Simulation summary

crystal, functional, remark, result
"a-Ge–Sb–Se (30 at.% Ge, 16 at.% Sb and 54 at.% Se)", r2SCAN with HSE06's shift, "a learned potential made the glass; this method failed a lab check: Tauc gap, between like materials", calculated Tauc gap 1.11 eV
amorphous Al65Hf19La16 oxide, r2SCAN, a learned potential made the glass, static dielectric constant 13.4
a-ZnAlSiInOx (Zn:Al:Si:In = 35:27:22:16), r2SCAN with HSE06's shift, a learned potential made the glass, refractive index at 633 nm 1.783
amorphous Zr92La8 oxynitride with 12% N, r2SCAN with HSE06's shift, a learned potential made the glass, calculated Tauc gap 3.98 eV; refractive index at 633 nm 2.284
"a-Ge–As–Te–Se (21 at.% Ge, 24 at.% As, 30 at.% Te and 25 at.% Se)", r2SCAN with HSE06's shift, "a learned potential made the glass; this method failed a lab check: Tauc gap, between like materials", calculated Tauc gap 0.841 eV
"a-Ge–As–Se–S (27 at.% Ge, 23 at.% As, 44 at.% Se and 6 at.% S)", r2SCAN, a learned potential made the glass, static dielectric constant 11.3
"a-In–Ge–Te (16 at.% In, 18 at.% Ge and 66 at.% Te)", r2SCAN with HSE06's shift, "a learned potential made the glass; this method failed a lab check: Tauc gap, between like materials", calculated Tauc gap 0.595 eV
amorphous Hf42Al25La21Zr12 oxide, r2SCAN, a learned potential made the glass, static dielectric constant 17.7
amorphous Ge18As9Te59.9Se13.1, HSE06, a learned potential made the glass, calculated gap without tail states 1.42 eV
a-AlBSiOx (Al:B:Si = 62:20:18), r2SCAN+rVV10, a learned potential made the glass, density 2.746 g/cm³; Young's modulus 111 GPa; mean coordination of the cations 4.18; mean bond length 1.713 Å; formation energy -3.01 eV/atom
"amorphous Co–Y–Hf alloy (66 at.% Co, 20 at.% Y and 14 at.% Hf)", r2SCAN, a learned potential made the glass, density 8.473 g/cm³; mean coordination 12.1; mean bond length 2.811 Å; formation energy -0.0284 eV/atom
"a-Ge–Se–S (44 at.% Ge, 33 at.% Se and 23 at.% S)", r2SCAN, a learned potential made the glass, static dielectric constant 14.3
amorphous Al91Hf9 oxynitride with 46% N, r2SCAN with HSE06's shift, a learned potential made the glass, calculated Tauc gap 4.33 eV; refractive index at 633 nm 1.934
a-AsS (atomic ratio As:S = 40:60), r2SCAN with HSE06's shift, "a learned potential made the glass; this method failed a lab check: Tauc gap, between like materials", calculated Tauc gap 2.00 eV
a-LaSiTiOx (La:Si:Ti = 60:33:7), r2SCAN, a learned potential made the glass, static dielectric constant 18.2
a-InWZnSnOx (In:W:Zn:Sn = 60:19:14:7), r2SCAN+rVV10, a learned potential made the glass, density 6.875 g/cm³; Young's modulus 92.1 GPa; mean coordination of the cations 5.50; mean bond length 2.078 Å; formation energy -1.89 eV/atom
a-Si–Se (33 at.% Si and 67 at.% Se), r2SCAN+rVV10, a learned potential made the glass, density 3.247 g/cm³; Young's modulus 12.0 GPa; mean coordination 2.66; mean bond length 2.292 Å; formation energy -0.390 eV/atom
a-TiTaLaBaOx (Ti:Ta:La:Ba = 36:32:18:14), r2SCAN+rVV10, a learned potential made the glass, density 6.020 g/cm³; Young's modulus 87.1 GPa; mean coordination of the cations 6.32; mean bond length 2.241 Å; formation energy -3.36 eV/atom
"a-Ge–As–Te (20 at.% Ge, 16 at.% As and 64 at.% Te)", r2SCAN with HSE06's shift, "a learned potential made the glass; this method failed a lab check: Tauc gap, between like materials", calculated Tauc gap 0.538 eV
amorphous aluminum silicon oxide (Si/(Al+Si) = 0.09), r2SCAN with HSE06's shift, a learned potential made the glass, calculated Tauc gap 5.64 eV; refractive index at 633 nm 1.679
a-HfZrLaMgOx (Hf:Zr:La:Mg = 38:29:21:12), r2SCAN+rVV10, a learned potential made the glass, density 7.063 g/cm³; Young's modulus 125 GPa; mean coordination of the cations 6.35; mean bond length 2.200 Å; formation energy -3.66 eV/atom
a-(Zr0.65Hf0.35)O2, r2SCAN+rVV10, a learned potential made the glass, density 6.902 g/cm³; Young's modulus 140 GPa; mean coordination of the cations 6.51; mean bond length 2.121 Å; formation energy -3.68 eV/atom
amorphous In44Sn23W20Mg13 oxide, r2SCAN with HSE06's shift, a learned potential made the glass, calculated Tauc gap 3.49 eV; refractive index at 633 nm 2.043
amorphous W66B18Ca16, r2SCAN, a learned potential made the glass, density 12.18 g/cm³; mean coordination 11.7; mean bond length 2.870 Å; formation energy 0.361 eV/atom